formula & method & remark & result \\
\hline
Fd-3m YPt2(100) on Pnma Cs2S(100) & r2SCAN+rVV10 & this method failed a lab check: work of separation & W$_{sep}$ 1.00 J m-2 \\
I-4 BAsO$_4$(100) on top of R-3m CaCN$_2$(01-12) & r2SCAN+rVV10 & - & W$_{sep}$ 0.54 J m-2; shortest interatomic distance across the interface 2.01 angstrom; interface dipole Δ 1.72 eV \\